Within PBEsol, Ti₂NiCN₂ [P3m1] is found to have a density of states within about 0.2 eV of the Fermi level of 0.512 states/eV per atom.

Mg₃Sb₂ [P-3m1] (+1% biaxial strain in the (11-20) plane) was studied in r2SCAN, where its energy relative to the unstrained cell equals 1.319 meV/atom and its mean in-plane stress, positive in tension equals 0.810 GPa.

Within r2SCAN, PbIrPAs [P3m1] (+1% biaxial strain in the (0001) plane) is found to have a volume of 25 Å³/atom.

Within PBE+D3(BJ), RbMg2AsSe [I-4m2] (-1.5% biaxial strain in the (001) plane) is found to have an energy relative to the unstrained cell of 3.337 meV/atom and a mean in-plane stress, positive in tension of -1.145 GPa.

ZrPCl [P-4m2] (at 1 GPa) was studied in HSE06, where its computed band gap equals 1.3 eV.

B2 HfRu (-3% biaxial strain in the (110) plane) was studied in MACE-MPA-0 (machine-learned potential), where its lowest optical phonon at the zone centre (negative if imaginary) equals 141.8 cm⁻¹.

NbW₂MoSi₈ [Cmmm] (-1.5% biaxial strain in the (100) plane) was studied in r2SCAN, where its volume equals 13 Å³/atom.

MnZn2O3 [Cm] was studied in SevenNet-l3i5 (machine-learned potential), where its elastic Debye temperature equals 340.3 K.